Formula, Space group, System, Functional, Root-mean-square displacement of Ta along one axis at 298 K by r2SCAN [Å]
C2SiTa4, #63, element: Ta, "r2SCAN, harmonic", 0.055